Crystal & Case & Functional & Remark & Result \\
\hline
bare beta-Si$_3$N$_4$ (0001) & band of the symmetric N-C stretch of CH3 bonded to N (mixed with the rock of CH3 bonded to N; Si-N stretch of N bonded to two C and Si; one mode per cell) at the reacting site after the step SiMe3(NMe2) → SiMe3* + NMe2*, simulation cell of 1.5 nm² & rev-vdW-DF2 & not checked against measurements; the product may have lower forms & IR intensity per cell from the dynamic dipole normal to the surface 33 km/mol \\
zircon-type HfSiO$_4$ & Co incorporated on the Hf sublattice, charge 0, spin 5/2, about Cs symmetry, nucleus: O with 1 Si at 1.62 Å, 1 Co at 2.10 Å and 1 Hf at 2.10 Å, 2.1 Å from the atom with the most spin, mean of 2 alike & PBEsol on HSE06 geometries & - & isotropic ¹⁷O hyperfine constant A$_{iso}$ -9.87 MHz; anisotropic ¹⁷O hyperfine coupling constant b (A∥ = a + 2b) -5.44 MHz; nuclear quadrupole coupling constant of ¹⁷O 3.47 MHz; local spin population from Voronoi analysis 0.175 electrons \\